Compound, Space group, Theory, Mean Bader charge (Ba) [e], Mean Bader charge (La) [e], Mean Bader charge (Hf) [e], Mean Bader charge (O) [e]
HfLaBa₂O₆, No. 12, DFT (r2SCAN), 1.58, 2.10, 2.66, -1.32